B2 MgLa (Pm-3m) | r2SCAN | DOS near E_F (about ±0.2 eV): 1.032 states/eV per atom | average v_F: 3.539 10⁵ m/s | unscreened plasma energy averaged over polarisation directions: 3.594 eV | ⟨ρλ⟩ (orientational average): 15.88 10⁻¹⁶ Ω m²
AgAl3 (Pm-3m) | TPSS | DOS near E_F (about ±0.2 eV): 0.346 states/eV per atom | average v_F: 12.86 10⁵ m/s
VMn (Pm-3m) | PBE | DOS near E_F (about ±0.2 eV): 0.372 states/eV per atom | average v_F: 4.900 10⁵ m/s
Ti2CGe MAX phase, +3% (0001) biaxial strain, out-of-plane dimension fixed | r2SCAN | DOS near E_F (about ±0.2 eV): 0.419 states/eV per atom | elastic strain energy: 27.68 meV/atom | average in-plane stress (tensile positive): 10.42 GPa